First-principles data

Crystal	Symmetry	Case	Theory	Remark	Result
bare monoclinic ZrO2(-111)	-	surface Zr atom (bonded to 6 O, and to O of the adsorbate; 1.3 Å below the adsorbate-free surface's top heavy atom) beside intact adsorbed H2O2, coverage 0.75 per nm²	PBEsol ΔSCF on r2SCAN+rVV10 geometries	its lab check passed, but had no case like this; its calibration, in a metal, may not carry over; at best metastable, as a reacted form is lower; less sure for a transition metal in a compound	EB(Zr 3d5/2) (adsorbate-free surface E_vac = 0, calibrated to one experimental line) 186.41 eV
M-phase (P21/c) ZrO2 (-111) film with 6 layers of metal ions and vacuum on both sides	-	without passivation, 1 Y at Zr sites and 1 H interstitials per 44 Å² cell, dopants in the outermost cation layer	r2SCAN on r2SCAN+rVV10 geometries	the same calculation in r2SCAN+rVV10 missed its lab check	E_seg(Y) relative to the slab's central layers (negative means segregation is preferred) -1.586 eV per Y
surface reaction CH3C(CH2)(CH3)NH2_ads → CH3C(CH)(CH3)NH2_ads + H_ads on single-crystal Co(0001)	-	-	optB88-vdW//rev-vdW-DF2	the same calculation in rev-vdW-DF2 missed its lab check	reaction barrier measured from the adsorbed reactant 0.46 eV
AlAs	F-43m	in compression along [100], other stresses relaxed	DFT (r2SCAN)	-	transverse strain along [010] at 0.8% compressive strain 0.3 %; transverse strain along [010] at 2% compressive strain 0.7 %; transverse strain along [010] at 4% compressive strain 1.4 %; transverse strain along [010] at 6% compressive strain 2.1 %; transverse strain along [010] at 8% compressive strain 2.9 %; transverse strain along [010] at 10% compressive strain 3.7 %
amorphous mixed oxide of indium, gallium and zinc in the atomic proportions 1:2:1	-	Ga atom (bonded to 5 O at 1.83 to 2.01 Å), sample 8, generated by quenching, no defect introduced	r2SCAN with semicore states	such values missed their lab check; a learned potential made the glass	C_Q (e²qQ/h) of ⁷¹Ga -8.8 MHz
otherwise clean (10-10)-oriented GaN surface	-	reaction SiH3* → SiH2* + H* (decomposition of an adsorbed fragment; the group's H moves to a surface Ga atom that is three or more bonds from its site, and its Si atom bonds to a surface N atom that is two bonds from its site) at two bonded surface atoms (Ga-H and N-SiH3), 1.32 nm² simulation cell	RPBE//r2SCAN+rVV10	r2SCAN+rVV10 missed its lab check on barriers	energy barrier 1.18 eV; reverse activation barrier Ea(rev) 0.59 eV
BiSbTe3	P2/m	interstitial Ta, an ordered alloy	r2SCAN+rVV10	this charge state isn't settled	nearest-neighbour Ta–Te distance, charge state +5 2.65 Å; nearest-neighbour Ta–Te distance, charge state +3 2.74 Å; nearest-neighbour Ta–Te distance, charge state +2 2.79 Å; nearest-neighbour Ta–Sb distance, charge state +1 2.76 Å; nearest-neighbour Ta–Te distance, charge state -1 2.51 Å
3C-gallium phosphide	-	Os-for-Ga substitution, spin state with total moment 1 μB for defect charge 0 and 2 μB for defect charge -1	DD-r2SCAN	the spin is unsure; such values missed their lab check	spectral width of the emission at T = 0 K (e⁻ capture, initial q = 0) 0.14 eV; luminescence band width at 0 K for capture of a hole by the defect with charge -1 0.15 eV
InSb (space group F-43m) doped with 4.5×10²⁰ cm⁻³ Cd occupying 3.12% of the In sublattice	-	ordered neutral dopants, r2SCAN+rVV10 lattice parameters of the pristine host, spin-orbit coupling neglected	DFT (r2SCAN)	not checked against measurements	VBM shift upon doping, with host-core alignment 0.058 eV; remaining spectral weight at the top of the valence band 99 %; fraction of the valence band edge state on cadmium 1.2 %; dopant-induced CB edge shift (host-core reference) 0.064 eV; remaining spectral weight at the bottom of the conduction band 98 %; Cd share of the CB edge 0.9 %
amorphous Al2O3 on amorphous In3GaZn2O8	-	O atom (bonded to 2 Al at 1.71 to 1.75 Å and 1 In at 2.16 Å; 2.9 Å from the defect's centre; 0.9 Å into the amorphous In3GaZn2O8 from the interface) at an O vacancy (charge +2; 1.2 Å into the amorphous Al2O3 from the interface) in a stack	r2SCAN ΔSCF on HSE06 geometries	atoms' shifts narrowly missed their lab check; one small model of the interface; includes a wider rearrangement of the stack	O 1s CLS vs. mean BE inside defect-free a-In3GaZn2O8 0.94 eV
first TS of the aqueous Ga(OH)2(H2O)-OGa(OH)2(H2O) + HCl reaction (Ga-O bond breaking, cluster model of Ga2O3)	-	3 further explicit waters, etchant at 1 mol/L, its parts already together, a path on which the metal first binds the new group; at this point: Ga-Cl forms and H transfer	ωB97M-V/SMD//B3LYP-D4	-	Ga(central)–O(leaving) Wiberg index 0.47; net atomic charge of the gallium centre from intrinsic atomic orbitals 1.23 e; IAO charge on the leaving O -0.82 e; bond order (Wiberg) of the nascent Ga–Cl bond 0.44
β-Si3N4(0001) with 6.0 NH2 and 6.0 NH per nm²	-	gain peak (mostly the N-H stretch of weakly hydrogen-bonded NH bonded to two Si) in the infrared difference spectrum (after less before, reacting groups only, field normal to the surface, 20 cm-1 line width) of the step N-H* + N-Hf(NH2)3* → (N)2Hf(NH2)2* + NH3 (earlier: HfCl4 binds at N-H and loses Cl as HCl, then NH3 replaces the grafted group's Cl with NH2, releasing HCl (three times)), 1.5 nm² cell	r2SCAN+rVV10	not checked against measurements; the product may have lower forms	IR intensity gained per cell (single-line equivalent at equal height) 25 km/mol
cubic indium oxide	-	Mo-for-In substitution paired with a native O interstitial, charge 0, C1 symmetry, local vibrational mode: the 4th highest of 6, mostly of atoms other than the defect's O	DFT (r2SCAN)	may lie within the host's longitudinal optical band	mode kinetic energy fraction on O at 2.49 Å from the defect's O 0.26; fractional contribution of a nearby oxygen atom to the kinetic energy of the mode (greater of 2 such contributions) 0.12; kinetic energy distribution (KED) fraction for the O atom in the defect 0.07; mode kinetic energy fraction on the smaller contributor of 2 nearby O atoms 0.07; mode kinetic energy fraction on O at 2.39 Å from the defect's O 0.06; mode kinetic energy fraction on O at 2.31 Å from the defect's O 0.05
ordered AlSb0.75As0.25	P-43m, #215	Ti-for-Al substitution, ordered alloy	hybrid DFT (HSE06)	-	nearest-neighbour Ti–As distance, charge state -1 2.60 Å; magnitude of the Ti displacement from its lattice site for defect charge -1 0.12 Å
a regular Al atom (as a self-trapping site) near the interface of amorphous Al2O3 on amorphous InGaZn4O7	-	2.2 Å into the amorphous Al2O3 from interface 2, at a site bonded to 4 O	HISS	one site in one model; shallow levels aren't counted	q for E_VBM ≤ EF ≤ E_CBM in a-InGaZn4O7 0.00 e
additional molybdenum atom in the amorphous As2Se3 matrix	-	charge +4 e, most stable site in each amorphous cell, cell-averaged	DFT (r2SCAN)	this method missed its lab check; a learned potential made the glass; the guest binds to a flaw of the glass in some cells	nearest-neighbor distance of Mo 2.33 Å